Calculated properties

| Compound | Space group | Case | Theory | Result |
|---|---|---|---|---|
| NbPt2 | No. 71 | point defect Pb_Nb, 1 of 9 replaced | vdW-DF3-opt1 | D(E) averaged from about 0.4 eV below to about 0.4 eV above EF 0.618 states/eV per atom |
| Cd3HgSe2Te2 | No. 38 | neutral point defect Se_Hg, supercell size: 32 atoms, reference: pure elements | r2SCAN | defect formation energy 1.66 eV |
| In3MgSc4 | No. 51 | point defect Zr_Sc (site 2 of 2), 1 of 16 replaced | r2SCAN | lattice parameter a 10.28 Å; b lattice parameter 6.511 Å; length of lattice vector c 5.331 Å; average distance from the impurity site to the 12 nearest atoms 3.166 Å; ΔV_atom/V_atom -0.191 % |
| Au2GaY3(110) | No. 123 | slab thickness = 7.5 Å | r2SCAN | work function φ 3.50 eV |
| BaTa5O8 | P4/m | neutral N interstitial, 28-atom cell | r2SCAN | largest host-atom relaxation distance 0.125 Å |
| SnGe3 | C2 | neutral Sn vacancy (site 1 of 2), 36-atom cell | r2SCAN | D(E) averaged from about 0.4 eV below to about 0.4 eV above EF 0.218 states/eV per atom |
| Al3Ti8 | No. 12 | neutral point defect V_Ti (site 1 of 4), Al-rich environment, 33 atoms per supercell | MACE-MPA-0 (machine-learned potential) | defect formation energy 1.73 eV |
| La3N6Ti2(101) | No. 139 | slab thickness = 7.7 Å | HSE06 | D(E) averaged from about 0.2 eV below to about 0.2 eV above EF 0.109 states/eV per atom |